First-principles data

| Formula | Symmetry | Case | Theory | Remark | Result |
|---|---|---|---|---|---|
| monoclinic lithium aluminum chloride | P2₁/c | - | r²SCAN | - | electronic permittivity by r2SCAN 2.50 |
| LaPtSn2 | Immm | - | r2SCAN+rVV10 | - | bulk modulus 98 GPa |
| monoclinic SmGaTe₂ | P2₁/m | - | HSE06 | 4f levels left out | theoretical least direct gap 1.34 eV; theoretical band gap with spin-orbit coupling 1.19 eV |
| orthorhombic ZrRh | Cmcm | (131) facet | r²SCAN | - | work function 4.0 eV |